Simulation summary

Compound & Space group & Method & Number of 3d electrons per zinc atom in filled states & Barycentre of the filled part of the Zn 3d band referenced to the Fermi energy [eV] & Number of 4s electrons per gallium atom in filled states & Barycentre of the filled part of the Ga 4s band referenced to the Fermi energy [eV] & Number of 4p electrons per gallium atom in filled states & Barycentre of the filled part of the Ga 4p band referenced to the Fermi energy [eV] \\
\hline
Zn2Ga2Sn & I4/mmm & r²SCAN & 10 & -7.75 & 1.4 & -6.55 & 2.7 & -3.77 \\